## zinc blende CdTe, +2.4% [110] uniaxial strain, lateral dimensions fixed
PBEsol+D3 results
theoretical band gap: 0.72 eV
lab value: unstrained CdTe (F-43m): band gap 1.5 eV (bulk)